* tetragonal Mn₄RhAu₃ [I4/mmm, no. 139]: DFT (r2SCAN) (remark: not the ground state; doubtful: it relaxed to a cell whose proportions differ from the given one's by over 8%) density of states within about 0.2 eV of the Fermi level 0.389 states/eV per atom, spin polarisation near the Fermi level -17.26 %, shear modulus (Hill average) 33.65 GPa, Young's modulus (Hill average) 93.02 GPa, elastic constant C11 157.0 GPa, elastic constant C12 104.5 GPa
* trigonal ordered HfSe₁.₅Te₀.₅ [P3m1, no. 156], [11̄00] axis strained uniaxially by -2.25%: HSE06+D3(BJ) density of states within about 0.2 eV of the Fermi level 0.129 states/eV per atom, energy relative to the unstrained cell 4.351 meV/atom, uniaxial stress, positive in tension -2.572 GPa
* rhombohedral YAuF₆ [R3̄, no. 148]: PBEsol+U density of states within about 0.2 eV of the Fermi level 0.899 states/eV per atom
* orthorhombic PtNO₂F₆ [Cmmm, no. 65]: vdW-DF2 density of states within about 0.2 eV of the Fermi level 0.706 states/eV per atom, spin polarisation near the Fermi level -74.81 %, largest spin moment on one atom 0.452 μB
* InGa3NAs3 [Pm], +2% biaxial strain in the (010) plane: r2SCAN+D3(BJ) density of states within about 0.2 eV of the Fermi level 0.046 states/eV per atom, energy relative to the unstrained cell 9.161 meV/atom, mean in-plane stress, positive in tension 3.509 GPa
* hexagonal BaAgSn [P6̄m2, no. 187]: MVS density of states within about 0.2 eV of the Fermi level 0.459 states/eV per atom, mean Fermi velocity 5.266 10⁵ m/s
* trigonal CuAuTe₂ [P3m1, no. 156]: optB88-vdW density of states within about 0.2 eV of the Fermi level 0.768 states/eV per atom, mean Fermi velocity 4.922 10⁵ m/s
* tetragonal BaAgSi₃ [I4mm, no. 107]: HISS+SOC density of states within about 0.2 eV of the Fermi level 0.167 states/eV per atom
* SrScGa2 [Amm2]: WC density of states within about 0.2 eV of the Fermi level 0.741 states/eV per atom, mean Fermi velocity 3.163 10⁵ m/s
* cubic RhZnCu₄ [F4̄3m, no. 216]: optB86b-vdW density of states within about 0.2 eV of the Fermi level 0.476 states/eV per atom
* rock-salt HfN [Fm3̄m, no. 225], +5.4% shear, axes [001] and [110]: hybrid DFT (HSE06) density of states within about 0.2 eV of the Fermi level 0.250 states/eV per atom, mean Fermi velocity 12.64 10⁵ m/s, energy relative to the unstrained cell 13.01 meV/atom, shear stress 7.233 GPa
* rhombohedral CuInAu₂Sn₂ [R3m, no. 160]: DFT-PBEsol density of states within about 0.2 eV of the Fermi level 0.321 states/eV per atom, elastic constant C11 106.3 GPa, elastic constant C12 75.28 GPa, elastic constant C13 70.15 GPa, elastic constant C33 109.8 GPa, elastic constant C44 -15.66 GPa
* orthorhombic WRuIrRh [Pmmm, no. 47], cell parameters taken from WRuIrCo: DFT-PBEsol density of states within about 0.2 eV of the Fermi level 0.443 states/eV per atom, mean Fermi velocity 5.980 10⁵ m/s, Drude plasma energy (mean over directions) 6.078 eV, resistivity times mean free path, ρλ (mean over directions) 9.914 10⁻¹⁶ Ω m²
* Ti2AuAgAl2 [P-6m2]: DFT (r2SCAN) density of states within about 0.2 eV of the Fermi level 0.877 states/eV per atom, Drude plasma energy (mean over directions) 3.799 eV, Drude plasma energy (in the basal plane) 2.542 eV, Drude plasma energy (along c) 5.510 eV, resistivity times mean free path, ρλ (mean over directions) 11.24 10⁻¹⁶ Ω m², resistivity times mean free path, ρλ (in the basal plane) 25.16 10⁻¹⁶ Ω m²
* tetragonal MnOsAl [P4/nmm, no. 129], +2% strain along the [100] axis, no transverse cell relaxation: DFT-PBEsol density of states within about 0.2 eV of the Fermi level 0.899 states/eV per atom, energy relative to the unstrained cell 6.049 meV/atom, uniaxial stress, positive in tension 7.709 GPa
* A15 V₃Ga: hybrid DFT (HSE06) density of states within about 0.2 eV of the Fermi level 1.192 states/eV per atom
* AuB [P4/nmm], on the lattice of IrB: HSEsol density of states within about 0.2 eV of the Fermi level 0.255 states/eV per atom
* NbCoIrSi2 [I-4m2]: HSE12 (remark: doubtful: the cells may be in different spin or electronic states, so their differences needn't come from the stated change) density of states within about 0.2 eV of the Fermi level 0.271 states/eV per atom
* tetragonal FeIrSi₂ [P4/mmm, no. 123]: SCAN density of states within about 0.2 eV of the Fermi level 0.411 states/eV per atom, mean Fermi velocity 5.397 10⁵ m/s
* B19 VPt [Pmma, no. 51]: DFT (LDA) density of states within about 0.2 eV of the Fermi level 0.926 states/eV per atom, mean Fermi velocity 3.412 10⁵ m/s
* tetragonal Mo₂RhAl [P4/mmm, no. 123]: vdW-DF2 density of states within about 0.2 eV of the Fermi level 0.697 states/eV per atom, mean Fermi velocity 3.200 10⁵ m/s
* tetragonal RhIn₂ [P4/mmm, no. 123], cell parameters taken from CoIn₂: r2SCAN+rVV10 density of states within about 0.2 eV of the Fermi level 0.407 states/eV per atom, mean Fermi velocity 8.537 10⁵ m/s
* Cu3O [P-31m], at 6 GPa: r2SCAN+D4 density of states within about 0.2 eV of the Fermi level 0.201 states/eV per atom
* NiSe2 [P-3m1], +2.4% biaxial strain in the (0001) plane, other dimensions held: rVV10 density of states within about 0.2 eV of the Fermi level 0.516 states/eV per atom, mean Fermi velocity 4.497 10⁵ m/s, energy relative to the unstrained cell 12.84 meV/atom, mean in-plane stress, positive in tension 4.313 GPa